Al3CuNiPdZr3 in P-6 by PBEsol+DMFT -> largest lasting moment of a d shell in the paramagnet 0.003 μB, largest instantaneous moment of a d shell 1.000 μB, mass enhancement of the quasiparticles 1.017
TiFeAs in P-62m by PBEsol+DMFT -> largest lasting moment of a d shell in the paramagnet 1.528 μB, largest instantaneous moment of a d shell 2.188 μB, mass enhancement of the quasiparticles 3.374